Calculated properties

DFT (r2SCAN) gives CuPt2S4 [P2/m, No. 10] (at T = 600 K) a lattice heat conductivity of 4.6 W m-1 K-1, an isotope-pure lattice thermal conductivity (LTC) of 4.6 W m-1 K-1, a lattice thermal conductivity at a grain size of 100 nm of 2.8 W m-1 K-1, a lattice thermal diffusivity of 2.1 mm²/s, a heat capacity at constant volume (Cv) of 2.24 MJ/(m³ K) and a heat-capacity-weighted anharmonic phonon linewidth as a percentage of frequency of 2.7.
HSE06+SOC gives AgAlCd2Te4 [I-42m, No. 121] a Seebeck coefficient S of the undoped material at 900 K of -585 μV/K.
DFT (r2SCAN) gives Ag4HfTe4 [I-42m, No. 121] a n (E ⊥ c) of 2.801 and a nc of 2.802.
DFT (r2SCAN) gives Lu4O12Zr3 [P1, No. 1] a static relative permittivity of 21.